Computed values

optB88-vdW run on NbAs (110) (I4_1md, tetragonal), 7.3 Å film (remark: doubtful: it includes the strain energy of another functional's geometry) finished: E_surf = 1.95 J m-2
PW91 run on Nb2C (P-3m1), (11-20) surface, 7.8 Å film (remark: doubtful: it includes the strain energy of another functional's geometry) finished: E_surf = 2.91 J m-2
LDA run on ordered Sc0.5In0.5N (001) (I4_1/amd, tetragonal), 6.8 Å film (remark: doubtful: it includes the strain energy of another functional's geometry) finished: E_surf = 1.27 J m-2
PBEsol run on InGaO3 (0001) (R-3, rhombohedral), 18.8 Å film finished: E_surf = 1.18 J m-2
PBEsol run on PtCu2 (001) (I4/mmm, tetragonal), 19.6 Å film finished: E_surf = 1.87 J m-2
PBE run on Rh3Co2Al5 (100) (C2/m, monoclinic), 6.0 Å film finished: E_surf = 2.25 J m-2
PET-OMat-S (machine-learned potential) run on TaNbCN (11-20) (R3m, rhombohedral), 4.7 Å film finished: E_surf = 2.54 J m-2
WC run on wurtzite ZnS (P63mc), (11-20) surface, 3.8 Å film (remark: doubtful: it includes the strain energy of another functional's geometry) finished: E_surf = 0.47 J m-2
MACE-MPA-0 (machine-learned potential) run on Fe2CoNi (110) (P4/mmm, tetragonal), 5.1 Å film finished: E_surf = 2.32 J m-2
PBE+D3(BJ) run on MgSiO3 (100) (C2/m, monoclinic), 15.6 Å film (remark: doubtful: it includes the strain energy of another functional's geometry) finished: E_surf = 1.37 J m-2
MACE-MPA-0+D3(BJ) (machine-learned potential) run on ZrPtSi (001) (Pnma, orthorhombic), 3.8 Å film finished: E_surf = 2.71 J m-2
PBE run on ScGaAlN3 (Imm2), (010) surface, 8.8 Å film finished: E_surf = 0.91 J m-2
PET-OMAD-S+D3(BJ) (machine-learned potential) run on orthorhombic LiInSe2 (010), 12.8 Å film finished: E_surf = 0.63 J m-2
SevenNet-l3i5 (machine-learned potential) run on NaYS2 (11-20) (R-3m, rhombohedral), 5.9 Å film finished: E_surf = 0.92 J m-2
PET-MAD-S 1.6 (machine-learned potential) run on SnSb (100) (P4/mmm, tetragonal), 18.6 Å film finished: E_surf = 0.28 J m-2
PBEsol run on YNbO4 (001) (P2_1, monoclinic), 10.6 Å film finished: E_surf = 1.81 J m-2
PBE run on fcc Ag (001), 12.2 Å film (remark: doubtful: it includes the strain energy of another functional's geometry) finished: E_surf = 0.91 J m-2; vs measured: Ag (Fm-3m): mean surface energy 1.14 J/m² (crystal-vapour)
PBEsol run on CuNbO3 (11-20) (R-3c, rhombohedral), 5.1 Å film finished: E_surf = 0.76 J m-2
PET-MAD-S 1.6 (machine-learned potential) run on wurtzite AlAs (11-20), 8.1 Å film finished: E_surf = 0.76 J m-2
SevenNet-l3i5 (machine-learned potential) run on HInO2 (100) (Pmn2_1, orthorhombic), 5.0 Å film finished: E_surf = 1.23 J m-2
PET-MAD-S 1.6 (machine-learned potential) run on Si2CGe (11-20) (R3m, rhombohedral), 10.0 Å film (remark: doubtful: the cells may differ in a second way, such as a distortion that only some of them made, so their differences needn't come from the stated change) finished: E_surf = 0.55 J m-2
LDA run on Sn3CGe2 (11-20) (P3m1, trigonal), 4.1 Å film (remark: doubtful: it includes the strain energy of another functional's geometry) finished: E_surf = 0.61 J m-2
LDA run on ilmenite NiTiO3 (R-3), (0001) surface, 9.0 Å film (remark: doubtful: it includes the strain energy of another functional's geometry) finished: E_surf = 1.30 J m-2
PET-OMat-S+D3(BJ) (machine-learned potential) run on Ga3PAs2 (010) (Imm2, orthorhombic), 12.0 Å film finished: E_surf = 0.83 J m-2
optB86b-vdW run on LiZrTa (10-10) (P6_3/mmc, hexagonal), 16.5 Å film (remark: doubtful: it includes the strain energy of another functional's geometry) finished: E_surf = 1.45 J m-2
PBEsol run on BaCP2 (10-10) (R-3m, rhombohedral), 7.5 Å film finished: E_surf = 0.13 J m-2
PBEsol run on AgLiCl2 (10-10) (R-3m, rhombohedral), 5.4 Å film finished: E_surf = 0.21 J m-2
LDA run on TlYS2 (11-20) (R-3m, rhombohedral), 7.9 Å film (remark: doubtful: it includes the strain energy of another functional's geometry) finished: E_surf = 0.77 J m-2
PBEsol run on Sc2V (11-20) (P-6m2, hexagonal), 9.4 Å film finished: E_surf = 1.58 J m-2
LDA run on rock-salt AlN (110), 15.7 Å film (remark: doubtful: it includes the strain energy of another functional's geometry) finished: E_surf = 3.83 J m-2
SevenNet-l3i5 (machine-learned potential) run on ordered InAs0.5Sb0.5 (11-20) (P3m1, trigonal), 6.8 Å film finished: E_surf = 0.32 J m-2
PBE+D3(BJ) run on Heusler LuCu2In (110) (Fm-3m, cubic), 9.3 Å film (remark: doubtful: it includes the strain energy of another functional's geometry) finished: E_surf = 1.73 J m-2